Simulation summary

A Zn atom (neighbours O at 1.99, 1.99 and 2.02 Å; H at 1.73 Å; nearest metal Ga at 3.08 Å; 1.73 Å from the defect) at interstitial H (charge -1; as H on metal; nearest metals Zn at 1.7 Å, Ga at 1.8 Å, Ga at 3.0 Å, Zn at 3.3 Å and Ga at 3.3 Å) in a-InGaZnO4 (cooling rate 3 K/ps) was studied in HSE06 on r2SCAN geometries (remark: such values missed their lab check; a learned potential made the glass; usually not the lowest form at this charge; includes a lasting rearrangement of the glass), where its C_Q (e²qQ/h) of ⁶⁷Zn equals -6.0 MHz and its EFG tensor asymmetry equals 0.66.